formula  symmetry  method  bulk elastic modulus [GPa]
monoclinic TaV₅C₄  C2/m, No. 12  DFT (PBEsol)  248
AgSi2As3  Cc  DFT (PBEsol)  72
orthorhombic V₂TiO₅  Cmcm, No. 63  PET-OMat-S (machine-learned potential)  173
MnTa2S6  C2/m  rVV10  44